* YScAlN₃ (#156): GGA-PBE lowest zone-center optical phonon frequency (negative if imaginary) 140.1 cm^-1, ε∞ (isotropic average) 9.266
* InGa₂Sb₃ (#119), +1.2% biaxial strain in the (100) plane: GGA-PBEsol lowest zone-center optical phonon frequency (negative if imaginary) 40.07 cm^-1
* WTiC₂ (#187): PET-OMat-S (machine-learned potential) lowest zone-center optical phonon frequency (negative if imaginary) 232.5 cm^-1
* In₂CuSn (#123): PET-OMat-S (machine-learned potential) lowest zone-center optical phonon frequency (negative if imaginary) -31.37 cm^-1
* Sc3AlN4 (Pmmm), -0.75% biaxial strain in the (100) plane: GGA-PBEsol lowest zone-center optical phonon frequency (negative if imaginary) 154.5 cm^-1
* ScCuOTe (#25): MACE-MPA-0 (machine-learned potential) (remark: doubtful: it relaxed to a cell whose proportions differ from the given one's by over 8%) lowest zone-center optical phonon frequency (negative if imaginary) 96.57 cm^-1
* EuGe2-type SrGe₂: GGA-PBE lowest zone-center optical phonon frequency (negative if imaginary) 110.4 cm^-1
* BiAs (#160): PET-OMAD-S (machine-learned potential) lowest zone-center optical phonon frequency (negative if imaginary) 102.3 cm^-1
* RuO₂ (#136): GGA-PBE lowest zone-center optical phonon frequency (negative if imaginary) 169.1 cm^-1
* AgCu₂In (#216): PET-OMat-S (machine-learned potential) lowest zone-center optical phonon frequency (negative if imaginary) 104.2 cm^-1
* IrCo3Si4 (R3), -2% biaxial strain in the (0001) plane: MACE-MPA-0 (machine-learned potential) lowest zone-center optical phonon frequency (negative if imaginary) 135.8 cm^-1
* Sc₅InN₆ (#10), +2% uniaxial strain along [010], other dimensions held: r2SCAN meta-GGA lowest zone-center optical phonon frequency (negative if imaginary) 121.3 cm^-1
* marcasite FeS2 (Pnnm), -1% biaxial strain in the (001) plane: PET-OMAD-S (machine-learned potential) lowest zone-center optical phonon frequency (negative if imaginary) 198.5 cm^-1
* ordered Ga₀.₅Al₀.₅P (#160), on the lattice of GaAlAs2: r2SCAN meta-GGA lowest zone-center optical phonon frequency (negative if imaginary) 105.4 cm^-1
* SrCaAsI (#25): rev-vdW-DF2 lowest zone-center optical phonon frequency (negative if imaginary) 32.11 cm^-1
* SnPtS₄ (#10), -0.5% biaxial strain in the (100) plane: PET-OMat-S+D3(BJ) (machine-learned potential) lowest zone-center optical phonon frequency (negative if imaginary) 102.0 cm^-1